Simulation summary

orthorhombic manganese iron lead germanide (Mn<sub>4</sub>Fe<sub>2</sub>Pb<sub>3</sub>Ge<sub>3</sub>) (Pmma), superlattice period 2 + 2
functional: PBEsol
mean nearest-neighbour (NN) distance of lead for a coordination number of 6: 2.663 angstrom